Simulation summary

Calculations on 2H-TaSe2 [P63/mmc] with r²SCAN+rVV10 yield a C11 of 170 GPa, a C12 of 52.0 GPa, a C13 of 7.4 GPa, a C33 of 48.5 GPa and a C44 of 9.9 GPa.

With DFT-r2SCAN, we obtain for K2Ce(NO3)6 [P21/c] an average K Bader charge of 0.92 e, an average Ce Bader charge of 2.43 e, an average N Bader charge of 0.91 e and an average O Bader charge of -0.54 e.